Computed values

Within r2SCAN, the (001) surface of IrBiSe (P213) (12.6 Å film) is found to have an E_surf of 1.0 J/m^2.